| formula | symmetry | case | theory | remark | result |
|---|---|---|---|---|---|
| amorphous In-Ga-Zn oxide (In:Ga:Zn = 3:1:1) | - | O atom (bonded to 1 Ga and 2 Zn; 3.12 Å from the defect) at an O vacancy (charge 0; the missing O was bonded to 2 In and 2 Zn; nearest metals Zn at 1.6 Å, Zn at 1.8 Å, In at 1.8 Å, In at 2.5 Å and Zn at 3.7 Å) | r2SCAN | such values missed their lab check; a learned potential made the glass | oxygen-17 quadrupolar coupling C_Q 5.19 MHz; quadrupole asymmetry parameter η 0.62 |
| hexagonal lanthanum sesquioxide | P-3m1 | Sr_La-H_i associate, q = 0, point group C1 | r2SCAN | - | length of the defect's H-O bond 0.972 Å; H···O distance from the defect H atom to the nearest acceptor it points toward 2.035 Å; total spin moment m_spin 0 μB |